Simulation summary

- TaCuAl2 (I4/mmm): PET-OMat-S (machine-learned potential) arithmetic mean of the Voigt and Reuss shear moduli 29.15 GPa, Young's modulus (Voigt–Reuss–Hill average) 81.19 GPa, single-crystal elastic constant C11 142.4 GPa, single-crystal elastic constant C12 133.5 GPa, single-crystal elastic constant C13 113.2 GPa, single-crystal elastic constant C33 137.0 GPa
- InKBr₂ (P-3m1): PET-OMAD-S (machine-learned potential) arithmetic mean of the Voigt and Reuss shear moduli 5.66 GPa, Young's modulus (Voigt–Reuss–Hill average) 15.33 GPa, single-crystal elastic constant C11 20.99 GPa, single-crystal elastic constant C12 15.30 GPa, single-crystal elastic constant C13 14.70 GPa, single-crystal elastic constant C33 28.88 GPa
- berndtite (tin disulfide) (P-3m1): optB88-vdW arithmetic mean of the Voigt and Reuss shear moduli 22.27 GPa, Young's modulus (Voigt–Reuss–Hill average) 55.68 GPa, single-crystal elastic constant C11 117.3 GPa, single-crystal elastic constant C12 31.68 GPa, single-crystal elastic constant C13 17.62 GPa
- Ba₈As₄OH₂ (I4/mmm): MACE-MPA-0 (machine-learned potential) arithmetic mean of the Voigt and Reuss shear moduli 16.47 GPa, Young's modulus (Voigt–Reuss–Hill average) 42.59 GPa, single-crystal elastic constant C11 57.74 GPa, single-crystal elastic constant C12 28.14 GPa, single-crystal elastic constant C13 16.26 GPa, single-crystal elastic constant C33 72.58 GPa
- Ti₂SrEuO₆ (P4/mmm): MACE-MPA-0 (machine-learned potential) arithmetic mean of the Voigt and Reuss shear moduli 104.9 GPa, Young's modulus (Voigt–Reuss–Hill average) 262.8 GPa, single-crystal elastic constant C11 318.6 GPa, single-crystal elastic constant C12 107.0 GPa, single-crystal elastic constant C13 105.9 GPa, single-crystal elastic constant C33 317.2 GPa
- ordered GaTe₀.₂₅Se₀.₅S₀.₂₅ (P3m1): MACE-MPA-0+D3(BJ) (machine-learned potential) arithmetic mean of the Voigt and Reuss shear moduli 16.87 GPa, Young's modulus (Voigt–Reuss–Hill average) 42.84 GPa, single-crystal elastic constant C11 70.65 GPa, single-crystal elastic constant C12 20.37 GPa, single-crystal elastic constant C13 13.49 GPa, single-crystal elastic constant C33 48.91 GPa
- VTa₅N₆ (Cm): PET-OMAD-S (machine-learned potential) arithmetic mean of the Voigt and Reuss shear moduli 174.8 GPa, Young's modulus (Voigt–Reuss–Hill average) 437.9 GPa
- MnCoPtCu (Pmmm): MACE-MPA-0 (machine-learned potential) arithmetic mean of the Voigt and Reuss shear moduli 82.25 GPa, Young's modulus (Voigt–Reuss–Hill average) 214.0 GPa, Hill-averaged Poisson ratio 0.301, polycrystalline longitudinal sound velocity 4.963 km/s, transverse elastic wave velocity in the polycrystal 2.650 km/s, Debye temperature derived from elastic moduli 372.9 K
- HfZrSiN (R3m): PET-MAD-S 1.6 (machine-learned potential) arithmetic mean of the Voigt and Reuss shear moduli 85.85 GPa, Young's modulus (Voigt–Reuss–Hill average) 219.2 GPa, single-crystal elastic constant C11 261.0 GPa, single-crystal elastic constant C12 96.15 GPa, single-crystal elastic constant C13 110.0 GPa, single-crystal elastic constant C33 328.9 GPa
- Nb₃Al₄C₆ (R-3m): PET-OMat-S (machine-learned potential) arithmetic mean of the Voigt and Reuss shear moduli 127.5 GPa, Young's modulus (Voigt–Reuss–Hill average) 317.6 GPa, single-crystal elastic constant C11 380.1 GPa, single-crystal elastic constant C12 143.7 GPa, single-crystal elastic constant C13 112.5 GPa, single-crystal elastic constant C33 376.1 GPa
- MoHfN₂ (P4/mmm), in the TiMoN₂ lattice: PET-OMAD-S (machine-learned potential) arithmetic mean of the Voigt and Reuss shear moduli 173.2 GPa, Young's modulus (Voigt–Reuss–Hill average) 461.6 GPa, single-crystal elastic constant C11 682.1 GPa, single-crystal elastic constant C12 509.4 GPa, single-crystal elastic constant C13 186.7 GPa, single-crystal elastic constant C33 1012 GPa
- hafnium disulfide (HfS₂) (P-3m1), in the HfSe₂ lattice: rev-vdW-DF2 arithmetic mean of the Voigt and Reuss shear moduli 15.80 GPa, Young's modulus (Voigt–Reuss–Hill average) 34.72 GPa, single-crystal elastic constant C11 109.3 GPa, single-crystal elastic constant C12 11.70 GPa, single-crystal elastic constant C13 -3.06 GPa